Calculated properties

BaCu9Al4 in I4/mcm by r²SCAN -> surface energy of the lowest termination of the easiest face 0.64 J/m², work function of the lowest termination of the easiest face 2.01 eV
BaSr₂Sc₆Zr₆Sb₆S₃ in Pmmn, #59 by r²SCAN -> surface energy of the lowest termination of the easiest face 0.41 J/m², work function of the lowest termination of the easiest face 1.19 eV
Mg₃Al in Pm-3m, #221, element: Al by r²SCAN -> surface energy of the lowest termination of the easiest face 0.61 J/m², work function of the lowest termination of the easiest face 3.82 eV, share of Al in the easiest face as seen from above 13 %
Sc₃CO₂ in Fddd, #70 by r²SCAN -> surface energy of the lowest termination of the easiest face 1.35 J/m²
MgTi₂ON₂ in P4/nmm, #129 by r²SCAN -> surface energy of the lowest termination of the easiest face 1.06 J/m², work function of the lowest termination of the easiest face 1.56 eV
Y5Si3 in P63/mcm, element: Si by r²SCAN -> surface energy of the lowest termination of the easiest face 1.18 J/m², share of Si in the easiest face as seen from above 38 %
Ba₂LaSc₂O₆ in I4/mmm, #139 by r²SCAN -> surface energy of the lowest termination of the easiest face 0.49 J/m²
BaAgAl₄Si₂ in R-3m, #166 by PBEsol -> surface energy of the lowest termination of the easiest face 0.86 J/m², work function of the lowest termination of the easiest face 1.62 eV
BaCu₆Al₅ in I-42d, #122 by r²SCAN -> surface energy of the lowest termination of the easiest face 0.66 J/m², work function of the lowest termination of the easiest face 2.74 eV
Ca₄NbO₄ in I4/mmm, #139 by r²SCAN -> surface energy of the lowest termination of the easiest face 0.78 J/m²
Ba₃SrTi₆HO₁₃ in Cmmm, #65 by r²SCAN -> surface energy of the lowest termination of the easiest face 0.40 J/m²
Y₂TeSe in R-3m, #166 by r2SCAN+rVV10 -> surface energy of the lowest termination of the easiest face 0.65 J/m²